First-principles data

| compound | space group | system | functional | remark | result |
|---|---|---|---|---|---|
| amorphous indium-gallium oxide (1:2 In:Ga) | - | In atom (bonded to 6 O; to 5 O without the defect; 2.52 Å from the defect) at interstitial H (charge -1; as a hydroxyl; nearest metals In at 2.5 Å, In at 2.5 Å, Ga at 2.5 Å, Ga at 2.6 Å and In at 2.6 Å) | r2SCAN | not checked against measurements; a learned potential made the glass; metals trap two of the electrons, and in HSE06 such forms are almost never as stable as charge +1; without the cell's charged background, about 0.2 eV higher per unit of positive charge; with the core hole its sign may differ | initial-state In 1s core-level binding energy shift relative to the In average in the defect-free film -0.10 eV; In 1s binding energy shift in the initial-state approximation, relative to the same atom without the defect -0.52 eV |
| the reaction AlH(CH3)2* → Al(CH3)2* + H* on Al/Co-terminated CoAl(110) precovered with 6.6 Cl per nm² | - | 0.91 nm² cell | harmonic transition-state theory on optB88-vdW//rev-vdW-DF2 | the same calculation in rev-vdW-DF2 missed its lab check on clean surfaces' barriers | log₁₀ of the forward rate constant kf (s⁻¹) at 200 °C 10.6; log₁₀ of the forward rate constant kf (s⁻¹) at 300 °C 11.0; log₁₀ of the forward rate constant kf (s⁻¹) at 400 °C 11.3; log10 of the reverse rate constant in s⁻¹ at 300 °C, per site at unit coverages 8.1; base-10 logarithm of the reaction probability per incident gas molecule at 300 °C, if not blocked by the layer 0.0 |
| amorphous gallium-zinc oxide (1:2 Ga:Zn) | - | O atom (bonded to 1 Ga and 3 Zn; 3.09 Å from the defect) at interstitial H (charge -1; as H on metal; nearest metals Zn at 1.6 Å, Zn at 1.6 Å, Ga at 3.0 Å, Zn at 3.5 Å and Zn at 3.6 Å) | r2SCAN | not checked against measurements; a learned potential made the glass; usually not the lowest form at this charge; includes a lasting rearrangement of the glass; without the cell's charged background, about 0.2 eV higher per unit of positive charge; with the core hole its sign may differ | initial-state O 1s core-level binding energy shift relative to the O average in the defect-free film 0.46 eV; O 1s binding energy shift in the initial-state approximation, relative to the same atom without the defect 0.11 eV |
| Rh(CH2CHCH2)3 on CH2CHCH2-precovered Rh(211) (2.2 CH2CHCH2/nm²) | - | 1.78 nm² cell | RPBE//rev-vdW-DF2 | the same calculation in rev-vdW-DF2 missed its lab check on clean surfaces; an adsorbed state may be short-lived; it may split as it lands | ΔΔE_ads vs. clean surface (positive = weaker binding) 3.47 eV |
| ZnInGaO4 | R3m | Pt on Ga's site, ordered model, charge -1, Pt relaxed off the site | r2SCAN + T-matrix | not checked against measurements; the defect's scattering is probably a little low; a charged defect's resonance can depend on the cell's size; the real, disordered material conducts heat much less well | minimum resonant phonon-scattering frequency, sharp or broad, from the phase shifts δ(ω) 2.2 THz |
| YAG (Y3Al5O12) | No. 230 | Fe_{i} | HSE06 | a lower state may be missing; this method missed its lab check | lowest stable charge state q -1 e |
| InAl7N8 | No. 8 | Re_{In}, an ordered alloy | HSE06 | - | free-to-bound emission linewidth at 300 K (hole capture in charge state +1) 0.55 eV |
| otherwise H-covered diamond(110) | - | reaction H(g) + CH3* → CH4(g) (abstraction by a radical) at a surface C atom, a neighbouring C bears H, 1.07 nm² cell | ωB97M-V//r2SCAN+rVV10 with a CCSD(T) cluster correction | not checked against measurements | precursor-state adsorption energy before reaction (negative = bound) -0.01 eV; overall reaction energy, from separated reactants to separated products -1.66 eV; reaction energy to the adsorbed product state, referenced to the separated reactants, before desorption -1.84 eV; desorption energy E_des (gaseous product) 0.18 eV |
| baddeleyite (ZrO2) | - | C_{O}–Sr_{Zr} complex, charge +1, spin 1/2, on the O site with 3 Zr at a mean 2.09 Å, about C1 symmetry, nucleus: O with 1 C at 1.35 Å, 2 Zr at 2.12 to 2.66 Å and 1 Sr at 2.34 Å, 1.35 Å from the atom with the most spin | r2SCAN on HSE06 geometries | this charge is never the stable one; in a test radical the isotropic part was over 25% off the all-electron value | ¹⁷O isotropic hyperfine coupling constant -21.4 MHz; anisotropic ¹⁷O hyperfine coupling constant b (A∥ = a + 2b) -16.6 MHz |
| atomic sulfur adsorbed on the Al–Ru-terminated (110) surface of RuAl | - | 1.3 S atoms/nm², most stable site | r2SCAN+rVV10 on rescaled rev-vdW-DF2 geometries | the same calculation in rev-vdW-DF2 missed its lab check on pure metals; the slab may have a lower magnetic state | binding energy of S on the surface with respect to gaseous H2S − H2 (negative when exothermic) -2.28 eV |
| (100)-oriented orthorhombic Hf0.5Zr0.5O2 on amorphous SiO2 | - | Zr atom (bonded to 6 O at 1.98 to 2.25 Å; 2.5 Å from the defect's centre; 6.5 Å into the orthorhombic Hf0.5Zr0.5O2 from the other interface) at an O vacancy (charge +2; 4.5 Å into the orthorhombic Hf0.5Zr0.5O2 from the interface) in a stack | PBEsol ΔSCF on HSE06 geometries | atoms' shifts narrowly missed their lab check; one small model of the interface; the alloy is an ordered stand-in; includes a wider rearrangement of the stack | Zr 3d core-level binding energy shift, referenced to the mean line inside orthorhombic Hf0.5Zr0.5O2 without the defect 0.20 eV; initial-state part of the Zr 3d shift relative to the mean line inside the orthorhombic Hf0.5Zr0.5O2 without the defect 0.18 eV; final-state term of ΔEB(Zr 3d) relative to the mean EB inside defect-free orthorhombic Hf0.5Zr0.5O2 0.02 eV |
| an S vacancy near the interface of amorphous Al2O3 on monolayer MoS2 | - | 1.5 Å into the monolayer MoS2 from interface 1, at a site bonded to 3 Mo | HSE06+D3(BJ) | one site in one model; a broken-symmetry spin state; this method missed its lab check | (-1/-2) charge transition level above the VBM of amorphous Al2O3 2.59 eV; EC − Et (-1/-2, a-Al2O3) 2.85 eV |
| tetragonal SrTiO3 | No. 140 | Ru_{Ti}, charge +1, spin 3/2, about C1 symmetry, nucleus: O with 1 Ru at 1.91 Å, 1 Ti at 2.07 Å and 2 Sr at 2.66 to 2.74 Å, 1.91 Å from the atom with the most spin | r2SCAN on HSE06 geometries | some of the distortion may be the host's own; in a test radical the isotropic part was over 25% off the all-electron value | ¹⁷O isotropic hyperfine coupling constant -7.00 MHz; anisotropic ¹⁷O hyperfine coupling constant b (A∥ = a + 2b) 4.94 MHz |
| diffusion of the O interstitial or interstitialcy in bulk rock-salt TiN | - | - | r2SCAN | not checked against measurements | activation barrier for migration 1.06 eV |
| Mg3CdTe4 | No. 215 | Ti_{Mg}, an ordered alloy | HSE06 | this method missed its lab check | lowest stable charge state q 0.00 e |
| Fe diffusion in bulk fcc Al | - | - | RPBE | the same calculation in r2SCAN missed its lab check | energy difference between substitutional Fe and the most stable state of Fe there 0.00 eV; energy of the Fe–vacancy pair on the Al lattice sites above the Fe ground-state configuration there 0.63 eV; interstitial or interstitialcy Fe defect energy, with the most stable Fe state there as zero 1.12 eV |